First-principles data

Within BEEF-vdW, the (10-10) face of Mg-Ir-Rh compound Mg4IrRh3 [No. 166] (6.3 Å film) is found to have a D(E) averaged from about 0.2 eV below to about 0.2 eV above EF of 0.847 states/eV per atom.
Neutral V(Hg) in mercury chromite (HgCr2O4) [No. 141] (28-atom cell) was studied in DFT-PBEsol, where its total magnetization of the cell equals 0.001 μB and its largest on-site spin moment equals 2.250 μB.
Within MACE-MPA-0 (machine-learned potential), the Rh-Pt-Zn compound RhPt2Zn [No. 166] is found to have a lowest optical phonon frequency at Γ (imaginary shown as negative) of 52.55 cm⁻¹.
Within DFT (r2SCAN), a neutral Sc vacancy (site 1 of 5) in Y3Sc5N8 [Cm] (32-atom cell) is found to have an avg. 1NN radial relaxation around the defect (+ outward, − inward) of 0.190 angstrom and a maximum host-atom displacement Δr_max of 0.220 angstrom.